Computed values

At the AM05 level, TaVNbRu (Imma) (remark: doubtful: it includes the strain energy of another functional's geometry) shows a mixing energy relative to Ta2NbRu and V2NbRu in the P4/mmm structure of 41.49 meV per atom.